Calculated properties

We ran r2SCAN meta-GGA on tetragonal Ca3Y5Cu2Zn2 (P4/mmm, tetragonal) and found that its density is 4.16 g/cm³ and its cohesive energy is 3.30 eV/atom.
When Li2GeP2 (Fdd2) is calculated with r2SCAN meta-GGA, the density is 2.69 g/cm³ and the cohesive energy is 3.26 eV/atom.
When tetragonal ordered SrIn2.5Al0.5 (P4/mmm, tetragonal) is calculated with DFT (PBEsol), the density is 6.17 g/cm³ and the states at Fermi level is 0.43 per eV per atom.
We ran r2SCAN meta-GGA on orthorhombic Nb7B6C3 (Cmmm, orthorhombic) and found that its density is 7.39 g/cm³, its energy above competing phases is -18 meV/atom, its cohesive energy is 7.33 eV/atom and its states at Fermi level is 0.18 per eV per atom.